Simulation summary

We ran DFT-HSE06 on Br4 Cs1 Pd1 Rb1 (Pmmm) and found that its computed band gap is 2.72 eV.

When Bi1 Sb5 Sn4 (I4/mmm) is calculated with r2SCAN+rVV10, the electrons per atom (filled shells, Bi 6p) is 3.0, the band centre from the Fermi level (filled shells, Bi 6p) is -3.47 eV, the electrons per atom (filled shells, Sb 5s) is 1.7, the band centre from the Fermi level (filled shells, Sb 5s) is -9.10 eV, the electrons per atom (filled shells, Sb 5p) is 3.3 and the band centre from the Fermi level (filled shells, Sb 5p) is -2.85 eV.

We ran r2SCAN+U shifted to the HSE06 gap on Ag1 O8 P2 W1 (C2/m) and found that its refractive index at 589 nm (at 22° from a) is 1.92, its refractive index at 589 nm (at 22° from b) is 1.99 and its refractive index at 589 nm (at 25° from c) is 2.01.

We ran r2SCAN+rVV10 on B1 Ba2 Cl17 Zr6 (I4/m) and found that its formation energy is -2.32 eV/atom.

We ran DFT-r2SCAN on the 99Ru Mössbauer spectrum of Y5Ru2Bi (I4/mcm) and found that its isomer shift against Ru metal (Ru) is 0.19 mm/s, its quadrupole coupling (Ru) is -0.49 mm/s, its field gradient Vzz (Ru) is -6.30 ×10²¹ V/m² and its field gradient's asymmetry (Ru) is 0.49.

When Sb2 Ti1 V5 (P-4m2) is calculated with DFT-r2SCAN (remark: metallic, and in good metals electrons carry most of the heat), the electronic thermal conductivity by Wiedemann Franz at 300 K is 7.6 W/(m K), the bulk over shear modulus is 2.49, the longitudinal sound speed is 6.01 km/s, the transverse sound speed is 3.08 km/s, the mean sound speed is 3.45 km/s, the Debye temperature is 414 K and the minimum lattice thermal conductivity is 1.1 W/(m K).

When Ba1 O4 Sc2 (C2/c) is calculated with DFT-r2SCAN, the gap slope with pressure is -0.4 meV/GPa, the computed gap slope with log volume is 0.05 eV and the hydrostatic bulk modulus is 128 GPa.

We ran DFT-r2SCAN on Au2 Ga5 Sr1 (C2/m) and found that its bulk modulus is 69 GPa.